Q: What does DFT-HSE06 give for BeNiAlO<sub>4</sub> (space group P2<sub>1</sub>/c, No. 14)?
A: The net magnetic moment μ is 0.00 Bohr magnetons per atom.

Task: estimate the DFT-r2SCAN result for the (110) SnGe<sub>7</sub> surface (space group P-43m, No. 215).
Answer: E<sub>surf</sub> 1.05 J/m²

Q: What does r²SCAN+U give for MnGa<sub>3</sub>O<sub>6</sub> (space group P1, No. 1)?
A: The volume per atom is 9.8 Å³/atom.

Q: What does DFT-r2SCAN give for Ni<sub>2</sub>CuC<sub>2</sub> (space group P-3m1, No. 164)?
A: The volume per atom is 9.4 Å³/atom.